First-principles data

tetragonal (P42/nmc) HfO2 with Ti on 6.25% of the cation sites, clamped to the polar phase's (111) plane at -1% biaxial strain, in its own lowest orientation, one quasi-random Hf30Ti2O64 cell
functional: r2SCAN+rVV10
remark: the tetragonal cell is distorted, and is tetragonal only on average
average dynamical charge of Ti, Born (transverse): 5.06 e
average dynamical charge of Hf, Born (transverse): 5.24 e
average dynamical charge of O, Born (transverse): -2.61 e

interstitial H near the Al2O3/GaN(0001) interface, a-Al2O3 on N-face GaN(000-1), interface 2, 2.0 Å into the a-Al2O3, 1 O neighbours for q = +1, 2 Al for q = -1
functional: HSE
remark: one site in one model; shallow levels aren't counted; its depth differs with its charge
energetically favoured charge state with E_F at the top of the GaN valence band: 1 e
charge state with the lowest formation energy for E_F at the CBM of GaN: -1 e

splitting of chemisorbed AlHCl₂ into adsorbed AlCl₂ and a hydrogen adatom on Al-terminated RuAl(100)
functional: harmonic transition-state theory on rev-vdW-DF2
remark: this method missed its lab check on barriers
log10(k_f/s⁻¹) at 200 °C: 2.2
log10(k_f/s⁻¹) at 300 °C: 4.2
log10(k_f/s⁻¹) at 400 °C: 5.7
log₁₀(k_−1/s⁻¹), reverse step, per site with θ = 1 for each reacting adsorbate, T = 300 °C: 11.0
log10 γ at 300 °C, γ = reaction probability per gas-surface collision: 0.0

Si(100)-(2×1) with the dangling bond of every dimer atom saturated by one H, surface Si atom (bonded to 4 Si; 1.2 Å below the surface's top heavy atom; one of 8 alike)
functional: r2SCAN on r2SCAN+rVV10 geometries
initial-state Bader charge of Si (no core hole): 0.02 e
final-state Bader charge of Si, including the core-hole charge: -1.51 e

a-In–Ga–Zn–O with cation ratio In:Ga:Zn = 2:1:1, In atom (neighbours O at 2.05, 2.06, 2.13, 2.14 and 2.20 Å; nearest metal In at 3.20 Å; 2.44 Å from the defect) at interstitial H (charge +1; as a hydroxyl; nearest metals Ga at 2.3 Å, In at 2.4 Å, Ga at 2.5 Å, Ga at 2.8 Å and In at 3.0 Å)
functional: r2SCAN ΔSCF
remark: not checked against measurements; a learned potential made the glass; without the cell's charged background, about 0.2 eV higher per unit of positive charge
In 3d chemical shift in binding energy, referenced to the average of all In sites in the defect-free film: -0.06 eV

β-gallium oxide (space group C2/m), H interstitial neighboring Fe at the Ga position, defect charge +1, S = 5/2, Ga position (6 × O, d_avg = 2.00 Å), ~Cs point symmetry
functional: DD-PBE0 on HSE06 geometries
sum of Fe atomic spin populations: 4.31 electrons
sum of Ga atomic spin populations: 0.03 electrons
sum of H atomic spin populations: 0.00 electrons
sum of O atomic spin populations: 0.66 electrons

dissociative electron capture by gaseous CH2SiH3 to give SiH2CH2⁻ and atomic hydrogen, parent molecule: silylmethyl radical
functional: PBE0-D3(BJ)//ωB97X-D3(BJ)
remark: not checked against measurements
thermochemical threshold at 0 K: 2.15 eV

OH-terminated amorphous SiO2 (4.1 OH nm⁻²), surface O atom (bonded to 2 Si, and to Ti of the adsorbate; 0.8 Å below the adsorbate-free surface's top heavy atom) beside intact adsorbed Ti(OMe)4, surface coverage 0.69 nm⁻²
functional: HSE06 ΔSCF on r2SCAN+rVV10 geometries
remark: its lab check passed, but had no case like this; one small patch, and a learned potential made the glass; the surface is metastable, as it has a lower form
oxygen 1s ionisation energy referred to the adsorbate-free surface's vacuum level after calibration against a single measured line: 537.55 eV
O 1s chemical shift referenced to the substrate's own O 1s line: -0.62 eV

AbA BcB-stacked MoS2 bilayer at 0° twist, notation starts at the bottom, capitals mark anions, charge added by symmetric dual gating, carriers thermalized at 300 K, structure kept fixed, step is the potential change from the lower vacuum to the upper, each extrapolated to the plane centered between the outermost atoms
functional: LDA
remark: the same calculation in r2SCAN+rVV10 missed its lab check
electrostatic potential difference across the stack at a hole concentration of 3×10¹³ cm⁻²: -70.5 mV
electrostatic potential difference across the stack at a hole concentration of 1×10¹³ cm⁻²: -79.6 mV
electrostatic potential difference across the stack at a hole concentration of 0.3×10¹³ cm⁻²: -83.0 mV
potential step ΔV at zero doping: -84.6 mV
potential step ΔV at 0.3×10¹³ cm⁻² electron doping: -79.3 mV
potential step ΔV at 1×10¹³ cm⁻² electron doping: -68.4 mV

orthorhombic titanium disilicide (space group Fddd), diffusion of interstitial Sn, lattice parameters a < b < c
functional: r²SCAN
μ(Sn) at the transition state: 0.0 Bohr magnetons
V_rel (saddle point): 32.3 Å³
nearest tin-silicon distance at the transition state: 2.52 angstrom
nearest tin-titanium distance at the transition state: 2.54 angstrom

one H2 molecule on free-standing monolayer 1H-WSe2 with two Se vacancies, one in each face and as close as they can be
functional: rev-vdW-DF2 on r2SCAN+rVV10 geometries
remark: r2SCAN+rVV10 missed its lab check on the few such cases measured; one such state, which may not be the lowest
energy relative to the free gas (dissociated and chemisorbed): -0.33 eV

gaseous Pt(O2CH)2⁻, doublet, rearranged, anion of: bis(formato)platinum
functional: ωB97X-D3(BJ)
ZPVE: 1.264 eV

S substituting for Si at the (112)[1-10] symmetric tilt grain boundary in C11b MoSi2, substituting for Si 2.8 Å from the boundary plane, one solute atom per 0.82 nm²
functional: r²SCAN
remark: not checked against measurements
solute segregation energy, referenced to a substitutional site in bulk MoSi2 (negative values favour segregation): -0.40 eV

one adsorbed Mn atom on an Ag(111) substrate
functional: RPBE
remark: the same calculation in r2SCAN+rVV10 missed its lab check on barriers
adatom migration barrier for hopping in the most favorable direction: 0.041 eV

reactant complex of the gas-phase ligand exchange Cu(iPr-amd) + Al(CH3)2Cl → CuCl + Al(iPr-amd)(CH3)2, singlet; iPr-amd: N,N'-diisopropylacetamidinate
functional: ωB97X-D3(BJ)
entropy relative to the separated reactants at 298 K and 1 bar: -212.2 J/(mol K)
r(Cu–Al) for the extra bond linking the two reactants: 2.40 angstrom
Cu–Al Mayer BO (additional inter-reactant bond): 0.24
r(Cu–C) for the extra bond linking the two reactants: 1.99 angstrom
Cu–C Mayer BO (additional inter-reactant bond): 0.67
r(Cu–H) for the extra bond linking the two reactants: 2.05 angstrom

gas-phase reaction HfCl3(dmp) → HfCl3 + dmp, dmp: 3-dimethylaminopropyl
functional: a collision-limit estimate on ωB97M-V//PBE0-D3(BJ)
remark: not checked against measurements
maximum possible log10 k∞ at 200 °C, k∞ in s⁻¹: -23.1
maximum possible log10 k∞ at 300 °C, k∞ in s⁻¹: -15.5
maximum possible log10 k∞ at 400 °C, k∞ in s⁻¹: -10.1

amorphous MoO3 with 4.1 OH/nm² (model of the native oxide on Mo), reaction Ru(chd)(CO)3 → Ru(chd)(CO)2* + CO (Ru(chd)(CO)3 = tricarbonyl(1,3-cyclohexadiene)ruthenium), 1.46 nm² supercell, gas pressure 10 Pa
functional: transition-state theory on rev-vdW-DF2//r2SCAN+rVV10
remark: this method missed its lab check on sticking probabilities; an electron probably moves on adsorption; from a constrained structure, not a true saddle; one patch of a glass that a learned potential made; with estimated vibrations
Arrhenius activation energy of the surface reaction starting from the adsorbed state at 250 °C: 1.01 eV
log10 k_fwd (k_fwd in s⁻¹, adsorbed reactant) at 250 °C: 2.8

aqueous cleavage of the Si-O bond of Si(CH2NH2)(OH)2-OSiH3 (a cluster model of a low-k film or a silane's monolayer) by OH⁻, 3 extra explicit H2O, [etchant] = 1 M, associative pathway
functional: ωB97M-V/C-PCM//B3LYP-D4
remark: this method missed its lab check; the change with temperature is unreliable
log10(k_Eyring/s⁻¹) per bond at 80 °C with 1 mol/L etchant: 4.1

wurtzite aluminum nitride, Mo interstitial
functional: HSE
remark: a lower state may be missing; less sure for a partly filled d or f shell; the host's gap may be too narrow; this method missed its lab check
triple donor level (+3/+2) above E_v: 1.73 eV
triple donor level (+3/+2) below E_c: 3.87 eV
double donor level (+2/+1) above E_v: 2.71 eV
double donor level (+2/+1) below E_c: 2.89 eV
donor level (+1/0) above E_v: 3.65 eV
donor level (+1/0) below E_c: 1.95 eV

hexagonal tantalum disilicide (space group P6222), Ta vacancy
functional: r2SCAN + dilute-defect thermodynamics
remark: this method missed its lab check on diffusion in compounds
E_f^eff (300 °C, stoichiometric): 2.00 eV
Arrhenius formation energy at 300 °C in Si-rich material (0.2 at.% excess Si): 0.00 eV
Arrhenius formation energy at 300 °C in Ta-rich material (0.2 at.% excess Ta): 4.26 eV

K–Au pair (neutral atoms, isolated), lowest state found, referenced to the free atoms
functional: scalar-relativistic PBE0
remark: not checked against measurements
pair interaction energy at an interatomic distance of 0.7 Å: 677.3 eV
pair interaction energy at an interatomic distance of 0.8 Å: 402.3 eV
pair interaction energy at an interatomic distance of 0.9 Å: 245.7 eV
pair interaction energy at an interatomic distance of 1 Å: 154.8 eV
pair interaction energy at an interatomic distance of 1.1 Å: 99.73 eV
pair interaction energy at an interatomic distance of 1.2 Å: 65.01 eV

zinc-blende InAs (space group F-43m), Te on As's site, charge +1, no free-carrier scattering, 1e20 defects/cm³
functional: HSE06 (partly with r2SCAN force constants) + T-matrix and Boltzmann transport
remark: the same calculation in r2SCAN missed its lab check on dopants that give free carriers; the defect's scattering is probably a little low
average rate of phonon scattering by defects at 0.5 THz from bond-stiffness changes alone: 0.013 ns⁻¹
average rate of phonon scattering by defects at 1 THz from bond-stiffness changes alone: 0.64 ns⁻¹
average rate of phonon scattering by defects at 1.5 THz from bond-stiffness changes alone: 13 ns⁻¹
average rate of phonon scattering by defects at 2 THz from bond-stiffness changes alone: 10 ns⁻¹

AlH(SH) → Al(SH) + H (gas phase)
functional: B2GP-PLYP-D3(BJ)//ωB97X-D3(BJ)
remark: not checked against measurements
energy required to break the bond at T = 0 K: 1.75 eV

CH3NC_ads → CH2NC_ads + H_ads on silicon-terminated Mo5Si3(110)
functional: rev-vdW-DF2
remark: this method missed its lab check
E_a from the adsorbed reactant: 0.86 eV